First-principles data

Ni-W compound NiW (Pmm2), ε_biax = -0.5% in the (001) plane by PBEsol -> largest Ni–ligand distance in the first coordination shell 3.009 Å, strain perpendicular to the (001) plane 0.527 %
iron nickel boride Fe3NiB4 (Imm2), ε_biax = -1.2% in the (010) plane by PBEsol -> largest Ni–ligand distance in the first coordination shell 2.124 Å, strain perpendicular to the (010) plane 1.262 %
Pt2PdNiSi4 (Pm), -1% uniaxial strain along [001] by PBE -> largest Ni–ligand distance in the first coordination shell 2.857 Å, mean transverse normal strain 0.348 %
orthorhombic NiGe (Pnma), -1% uniaxial strain along [010] by PBE -> largest Ni–ligand distance in the first coordination shell 2.819 Å, mean transverse normal strain 0.409 %
cobalt nickel silicide Co2Ni3Si10 (C2/m), ε_biax = -1% in the (001) plane by PBE -> largest Ni–ligand distance in the first coordination shell 2.355 Å, strain perpendicular to the (001) plane 0.893 %
palladium nickel germanide PdNiGe2 (Pmn21), ε_biax = +1.5% in the (001) plane by PBEsol -> largest Ni–ligand distance in the first coordination shell 2.951 Å, strain perpendicular to the (001) plane -1.636 %
Ni-Au-Sn-Bi compound NiAuSn6Bi2 (C2), ε_biax = -0.75% in the (010) plane by PBEsol -> largest Ni–ligand distance in the first coordination shell 2.766 Å, strain perpendicular to the (010) plane 0.694 %
Ni-Cu-Sn compound Ni3Cu3Sn2 (Pmm2) by PBEsol -> largest Ni–ligand distance in the first coordination shell 2.773 Å
iron nickel boride Fe3NiB2 (Fmm2) by PBEsol -> largest Ni–ligand distance in the first coordination shell 2.665 Å
palladium nickel platinum germanide Pd2NiPtGe4 (Pm), ε_biax = +1.5% in the (100) plane by PBEsol -> largest Ni–ligand distance in the first coordination shell 2.554 Å, strain perpendicular to the (100) plane -1.536 %
Ni-Cu-Al compound NiCuAl (Cm), +2.4% strain applied along the [001] axis by PBE -> largest Ni–ligand distance in the first coordination shell 2.775 Å, mean transverse normal strain -0.935 %
platinum cobalt nickel boride PtCo2NiB4 (Pm), ε_biax = -1.5% in the (100) plane by r2SCAN -> largest Ni–ligand distance in the first coordination shell 2.216 Å, strain perpendicular to the (100) plane 1.633 %